compound & case & functional & Si-F Wiberg bond order (bond to the leaving group) & intrinsic atomic orbital charge on the central Si [e] & intrinsic atomic orbital charge on the leaving F [e] \\
\hline
second transition state in the aqueous cleavage of the Si-F bond of Si(OH)F2-F by OH⁻ & 3 further explicit waters, etchant at 1 mol/L, associative path; at this point: Si-F breaks & ωB97M-V/SMD//B3LYP-D4 & 0.13 & 2.03 & -0.69 \\